PET-MAD-S 1.6 (machine-learned potential) gives La$_2$CF$_2$ (P$\bar{3}$m1) (remark: without LO-TO splitting) a highest zone-center phonon of 440 cm-1.

HISS gives chalcopyrite silver indium disulfide (I$\bar{4}$2d) (+1% uniaxial strain along [100]) (remark: without LO-TO splitting) a highest zone-center phonon of 348 cm-1.

EAM (force field) gives intermetallic TaPtCu$_4$ (F$\bar{4}$3m) (remark: without LO-TO splitting) a highest zone-center phonon of 407 cm-1.

DFT (r2SCAN) predicts that LiZrSe$_2$ (lithium zirconium selenide) (P$\bar{3}$m1) (remark: without LO-TO splitting) has a highest zone-center phonon of 321 cm-1.

rVV10 predicts that Ti$_3$Se$_4$Te$_2$ (P3m1) (remark: without LO-TO splitting) has a highest zone-center phonon of 293 cm-1.

DFT-PBEsol predicts that GeSi$_5$C$_5$Sn (P3m1) (at 5 GPa) (remark: without LO-TO splitting) has a highest zone-center phonon of 896 cm-1.

DFT (r2SCAN) predicts that SrGaP (strontium gallium phosphide) (P3m1) (remark: without LO-TO splitting) has a highest zone-center phonon of 260 cm-1.

rVV10 gives Sn$_2$TiS$_5$Se (Cm) (remark: without LO-TO splitting) a highest zone-center phonon of 325 cm-1.

SevenNet-l3i5 (machine-learned potential) predicts that Hf2CuC (P63/mmc) (remark: without LO-TO splitting) has a highest zone-center phonon of 522 cm-1.

MACE-MPA-0 (machine-learned potential) predicts that In$_2$Ti$_2$O$_7$ (indium titanium oxide) (C2/m) (-1% biaxial strain in the (001) plane) (remark: without LO-TO splitting) has a highest zone-center phonon of 823 cm-1.

MACE-MPA-0 (machine-learned potential) gives intermetallic CrFe$_2$Ni (P4/mmm) (at 2.5 GPa) (remark: without LO-TO splitting) a highest zone-center phonon of 270 cm-1.

PET-OMAD-S (machine-learned potential) predicts that intermetallic Sc$_2$PdRh (P4/mmm) (remark: without LO-TO splitting) has a highest zone-center phonon of 283 cm-1.

DFT-PBEsol predicts that IrSnTe$_4$ (iridium tin telluride) (C2/m) (+1.5% uniaxial strain along [001]) (remark: without LO-TO splitting) has a highest zone-center phonon of 169 cm-1.

DFT-PBEsol predicts that CuGePS (R3m) (+3.38% shear strain between [1-100] and [11-20]) (remark: without LO-TO splitting) has a highest zone-center phonon of 395 cm-1.

DFT-PBEsol gives A15 V$_3$Ir (+1.5% shear strain between [001] and [110]) (remark: doubtful: the differences between the cells may be largely numerical noise or rounding; without LO-TO splitting) a highest zone-center phonon of 334 cm-1.

DFT-PBEsol gives Ba$_3$SiSe$_5$ (I4/mcm) (remark: without LO-TO splitting) a highest zone-center phonon of 435 cm-1.